Simulation summary

DFT (r2SCAN) predicts that LuPaO4 in #123 has a net spin moment of 0.00 μ_B/atom.

VASP (PBEsol with hybrid band edges) predicts that ZnSe with 11% ZnTe, doped with 10^17.3 cm⁻³ Li, grown at 800 °C with anion share 0.8 has a decimal logarithm of the hole number density per cubic centimetre of 16.23, an acceptor level E_A of 0.0779 eV, a log10 of the solid solubility limit in atoms/cm³ of 20.40 and a thermodynamic supersaturation of -0.587 eV.